Calculated properties

Compound & Space group & System & Method & Remark & Result \\
\hline
ZrGeO4 & I41/a & (001) surface, 10.5 Å film & PET-OMAD-S+D3(BJ) (machine-learned potential) & - & surface formation energy 1.5 J/m2 \\
Y$_2$C$_2$IBr & - & two-dimensional (2D) nanosheet & vdW-DF2 & doubtful & E$_{vac}$ − E$_F$ 4.7 eV \\